Within MACE-MPA-0 (machine-learned potential), a Cd_Pb center (3-fold site) in minium (Pb3O4) (1 of 12 replaced) is found to have a ΔE_sub of 0.93 eV.

Within r²SCAN+D3(BJ), a Cu_Be center in ordered BeCl1.5I0.5 [Cm] (1 of 12 replaced) is found to have a ΔE_sub of 2.85 eV.

Within DFT (PBEsol), a Hf_Sc center in B1 ScS (1 of 16 replaced) is found to have a ΔE_sub of 1.40 eV.

A Zn_Pt center (next to 4 Mn and 8 Pt) in YMnPt6 [P4/mmm] (1 of 24 replaced) was studied in DFT (PBEsol), where its ΔE_sub equals -0.59 eV.